AcRhH6 [R-3m], -1% biaxial strain in the (0001) plane by r2SCAN+D3(BJ)-ATM+SOC → E_strained − E_unstrained 0.940 meV/atom, average of the two in-plane principal stresses (tension taken as positive) -1.526 GPa
MgZnSn2As4 [Pc] by PBEsol (remark: doubtful: the gap is so narrow that the bands may be inverted) → hole eff. mass (directional harmonic avg.) 0.070 mₑ